DFT results

At the DFT-r2SCAN level, RePbS2Se2 in P3m1 shows a theoretical band-gap energy of 0.00 eV. According to HSE06@PBE, Al2Ga3InN6 in P-4m2 has a theoretical band-gap energy of 2.49 eV. According to DFT-HSE06, Sc2Se2Te in R3m has a theoretical band-gap energy of 0.82 eV. At the DFT-PBEsol level, SnCu2O4 in Fd-3m shows a theoretical band-gap energy of 0.00 eV. At the DFT-PBE level, Ti2CaSrO6 in Amm2 shows a theoretical band-gap energy of 2.16 eV. At the PBE+D3 level, alpha-quartz SiO2 shows a theoretical band-gap energy of 6.28 eV. As measured, SiO2 (P3221) has a band gap of 8.9 eV (hexagonal, direct). According to DFT-HSE06, ZnHgS2 in P63mc has a theoretical band-gap energy of 1.14 eV. At the PW91 level, LaMnZn2 in P4/mmm (spins ferromagnetic) shows a theoretical band-gap energy of 0.00 eV.